* CsCdAsS3 (Ama2): HSE06 theoretical minimum vertical gap between the valence and conduction bands 3.41 eV
* K2Mg3P4Si (C222): LAK theoretical minimum vertical gap between the valence and conduction bands 2.35 eV